According to r²SCAN+U, NiAl₅O₆(OH)₆ [Pmc2₁, #26] has a formation energy of -2.3 eV per atom.
At the r²SCANh level, NbPO₅ [C222₁, #20] shows a formation energy of -2.5 eV per atom.
At the r²SCAN+rVV10 level, BiGaZrO5 [Cc] shows a formation energy of -2.5 eV per atom.
According to r2SCAN meta-GGA, intermetallic WNi₃Cu₂ [C2/m, #12] has a formation energy of 0.0 eV per atom.